{"formula": "bismuth niobate", "sg": "I41/a", "xc": "mBEEF", "CBM effective mass [m₀]": 1.00}
{"formula": "Y-Cu-In compound YCu4In", "sg": "F-43m", "xc": "PET-OMAD-S (machine-learned potential)", "ΔEf [eV atom⁻¹]": -0.3}